PBE run on KTiS2 (space group No. 166) finished: density ρ = 2.97 g/cm³, decomposition energy (negative if stable) = 56 meV per atom, E_coh per atom = 4.43 eV per atom, DOS(E_F) = 0.37 per eV per atom
r2SCAN run on cubic perovskite LiBaH3 finished: density ρ = 3.83 g/cm³, decomposition energy (negative if stable) = -58 meV per atom, E_coh per atom = 2.75 eV per atom; vs measured: density 3.756 g/cm³ (perovskite, X-ray powder diffraction)
r2SCAN run on SrBeF4 (space group P21/c) finished: density ρ = 3.88 g/cm³, decomposition energy (negative if stable) = 7 meV per atom, E_coh per atom = 5.44 eV per atom
r2SCAN run on PdGeP (space group P213) finished: density ρ = 6.76 g/cm³, decomposition energy (negative if stable) = 187 meV per atom, E_coh per atom = 3.99 eV per atom, DOS(E_F) = 0.65 per eV per atom
r2SCAN run on RuRhP (space group No. 62) finished: density ρ = 9.80 g/cm³, decomposition energy (negative if stable) = 88 meV per atom, E_coh per atom = 5.61 eV per atom, DOS(E_F) = 0.49 per eV per atom
r2SCAN run on K2PtGe (space group No. 164) finished: density ρ = 4.38 g/cm³, decomposition energy (negative if stable) = 16 meV per atom, E_coh per atom = 3.17 eV per atom, DOS(E_F) = 0.31 per eV per atom
r2SCAN run on Y2O2(TeO3) (space group No. 11) finished: density ρ = 5.16 g/cm³, decomposition energy (negative if stable) = 42 meV per atom, E_coh per atom = 5.96 eV per atom
r2SCAN run on NaScMo2O8 (space group No. 15) finished: density ρ = 3.43 g/cm³, decomposition energy (negative if stable) = 3 meV per atom, E_coh per atom = 5.80 eV per atom
PBE run on AcIr2B2 (space group No. 180) finished: density ρ = 13.08 g/cm³, decomposition energy (negative if stable) = 48 meV per atom, E_coh per atom = 6.80 eV per atom, DOS(E_F) = 0.34 per eV per atom
r2SCAN run on TlAsSe2 (space group No. 1) finished: density ρ = 6.07 g/cm³, E_coh per atom = 2.77 eV per atom
r2SCAN run on ScRh2Te4 (space group No. 12) finished: density ρ = 7.27 g/cm³, decomposition energy (negative if stable) = 67 meV per atom, E_coh per atom = 4.16 eV per atom, DOS(E_F) = 0.74 per eV per atom
r²SCAN+rVV10 run on CoIrCl6 (space group No. 15) finished: density ρ = 4.60 g/cm³, decomposition energy (negative if stable) = -1 meV per atom, E_coh per atom = 3.42 eV per atom
r²SCAN+rVV10 run on LaNiSi (space group I41md) finished: density ρ = 6.18 g/cm³, decomposition energy (negative if stable) = -13 meV per atom, E_coh per atom = 5.39 eV per atom, DOS(E_F) = 0.80 per eV per atom
r2SCAN run on HeZr6Al2 (space group No. 225), NM calculation finished: density ρ = 5.82 g/cm³, E_coh per atom = 4.53 eV per atom, DOS(E_F) = 0.724 per eV per atom
r2SCAN run on Na3VO4 (space group P21/c) finished: density ρ = 2.99 g/cm³, decomposition energy (negative if stable) = 13 meV per atom, E_coh per atom = 4.74 eV per atom; vs measured: Na3VO4 (cubic): density 2.722 g/cm³
r2SCAN run on PbSiO4 (space group No. 141) finished: density ρ = 7.13 g/cm³, decomposition energy (negative if stable) = 131 meV per atom, E_coh per atom = 5.00 eV per atom
r²SCAN+rVV10 run on KCuSc2Te4 (space group No. 63) finished: density ρ = 5.19 g/cm³, decomposition energy (negative if stable) = 29 meV per atom, E_coh per atom = 4.11 eV per atom
r2SCAN run on Mg2Rh4Ge2H (space group No. 12), NM calculation finished: density ρ = 8.66 g/cm³, E_coh per atom = 4.41 eV per atom, DOS(E_F) = 0.283 per eV per atom
r²SCAN+rVV10 run on SrGaGeH (space group P3m1) finished: density ρ = 5.08 g/cm³, E_coh per atom = 3.45 eV per atom
r2SCAN run on BaAl2 (space group Imma) finished: density ρ = 3.89 g/cm³, decomposition energy (negative if stable) = 9 meV per atom, E_coh per atom = 3.36 eV per atom, DOS(E_F) = 0.11 per eV per atom
r2SCAN run on Al3SiCN3 (space group No. 156) finished: density ρ = 3.26 g/cm³, decomposition energy (negative if stable) = 25 meV per atom, E_coh per atom = 5.96 eV per atom
LDA run on LaNiGeSi (space group No. 63) finished: density ρ = 7.02 g/cm³, DOS(E_F) = 0.44 per eV per atom
r²SCAN+rVV10 run on alpha-Pb3V2O8 (space group No. 5) finished: density ρ = 7.36 g/cm³, decomposition energy (negative if stable) = -10 meV per atom, E_coh per atom = 5.34 eV per atom
r2SCAN run on Zr4Cu7Al4 (space group No. 121) finished: density ρ = 6.55 g/cm³, decomposition energy (negative if stable) = 27 meV per atom, E_coh per atom = 4.68 eV per atom, DOS(E_F) = 0.33 per eV per atom
r2SCAN run on Sc3IrGa3Si2 (space group P-62m) finished: density ρ = 6.47 g/cm³, decomposition energy (negative if stable) = 9 meV per atom, E_coh per atom = 4.95 eV per atom, DOS(E_F) = 0.24 per eV per atom
r²SCAN+rVV10 run on HgSnAs2 (space group I-42d) finished: density ρ = 6.93 g/cm³, decomposition energy (negative if stable) = 18 meV per atom, E_coh per atom = 2.62 eV per atom, DOS(E_F) = 0.01 per eV per atom
r2SCAN run on Ba3Dy4O9 (space group No. 155) finished: density ρ = 7.35 g/cm³, decomposition energy (negative if stable) = 21 meV per atom
r²SCAN+rVV10 run on BeGa2I4 (space group No. 4) finished: density ρ = 4.63 g/cm³, decomposition energy (negative if stable) = 62 meV per atom, E_coh per atom = 2.68 eV per atom
r²SCAN+rVV10 run on KPdAs (space group No. 129) finished: density ρ = 5.11 g/cm³, decomposition energy (negative if stable) = 70 meV per atom, E_coh per atom = 3.27 eV per atom, DOS(E_F) = 0.71 per eV per atom
r²SCAN+rVV10 run on SrBNCl2 (space group No. 156) finished: density ρ = 2.80 g/cm³, decomposition energy (negative if stable) = 49 meV per atom, E_coh per atom = 5.41 eV per atom
r²SCAN+rVV10 run on LiGaSnO4 (space group No. 91) finished: density ρ = 5.76 g/cm³, decomposition energy (negative if stable) = 35 meV per atom, E_coh per atom = 4.88 eV per atom
r2SCAN run on U2Nb2O11 (space group No. 12) finished: density ρ = 6.85 g/cm³, decomposition energy (negative if stable) = 78 meV per atom, E_coh per atom = 6.67 eV per atom